Calculated properties

When the 4H polytype of SiC (P6₃mc) in which sulfur occupies 1.56% of the silicon sites (7.6×10²⁰ dopants per cm³) (neutral dopants in a periodic cell, on a hexagonal site adjacent to 4 C, pure-host r2SCAN lattice, site symmetry m, spin-orbit coupling excluded) is calculated with r2SCAN meta-GGA (remark: not checked against measurements; another form is close in energy, and other methods may prefer it), the mean energy of the S s level in the conduction band (above the valence band edge) is 2.64 eV, the bottom of the S s level in the conduction band (above the valence band edge) is 2.44 eV, the top of the S s level in the conduction band (above the valence band edge) is 2.78 eV, the filling of the S s level in the conduction band is 0.0 % and the share on S of the S s level in the conduction band is 28 %.